Calculated properties

1. amorphous SiO2 with 1.4 free OH per nm², ligand transfer O* + POCl3 → O-POCl2* + Cl*, which hands Cl to a top Si atom (originally bonded to 4 O), 1.45 nm² cell: ωB97M-V//r2SCAN+rVV10 with a CCSD(T) cluster correction (remark: not checked against measurements; a lower path may exist; one patch of a glass that a learned potential made; the site is in a strained three-membered ring; the surface is metastable, as it has a lower form) forward activation barrier starting from the adsorbed reactant 2.58 eV, transition-state energy relative to the separated reactants 1.67 eV, reverse activation energy 3.74 eV, highest overall barrier between any state and a later state on the energy profile 2.58 eV
2. otherwise bare Ge(001)-(2×1), reaction PHC(CH3)3* → PC(CH3)3* + H* (decomposition of an adsorbed fragment; the group's H moves to a surface Ge atom that is bonded to its site, and its P atom bonds to a surface Ge atom that is bonded to its site) at neighbouring atoms of two dimers in one row (Ge-PHC(CH3)3 and Ge-H), 2.56 nm² cell: HSE06-D3(BJ)//r2SCAN+rVV10 (remark: r2SCAN+rVV10 missed its lab check on barriers) activation energy Ea 0.95 eV, reverse activation energy 0.81 eV
3. beta-Si3N4 (0001) surface bearing 6.0 NH2 and 6.0 NH per nm², etch step (*N)2SiF2 + HF(g) → (*N)SiF3 + *NH (HF breaking the Si-N back bond; once the site has reacted with 1 HF; the site also has a dative bond to *NH2), 1.50 nm² cell: r2SCAN+rVV10 (remark: this method missed its lab check on barriers; a higher saddle may lie on the way) forward activation barrier starting from the adsorbed reactant 1.11 eV, transition-state energy relative to the separated reactants 0.22 eV, reverse activation energy 1.25 eV
4. otherwise clean Si(001)-2×1 at ε∥ = −1.5%, reaction SiH3* → SiH2* + H* (decomposition of an adsorbed fragment; the group's H moves to a surface Si atom that is three or more bonds from its site, and its Si atom bonds to a surface Si atom that is two bonds from its site) at the two atoms of one dimer (Si-SiH3 and Si-H), 2.29 nm² cell: HSE06-D3(BJ)//r2SCAN+rVV10 (remark: r2SCAN+rVV10 missed its lab check on barriers; a bare dimer is flat rather than buckled in some state; a spin crossing wasn't calculated; its electronic state is in doubt) activation energy Ea 1.12 eV, reverse activation energy 1.69 eV